Computed values

According to r2SCAN+rVV10, In7Se2S7 in P-3m1 has a magnetic moment of 0.00 μB per atom.